compound & case & functional & remark & spin-up channel area-specific resistance [fΩ m²] & AR_↓ [fΩ m²] \\
\hline
manganese at a Σ5 coincidence-site-lattice symmetric tilt boundary in fcc Ir, (310) plane and [001] tilt axis & occupying Ir lattice sites, 1.07 solutes per nm² & PBEsol + Landauer transport & the same calculation in r2SCAN missed its lab check on pure metals' clean boundaries; what a magnetic solute adds depends strongly on the functional; may not be converged & 1.58 & 1.55 \\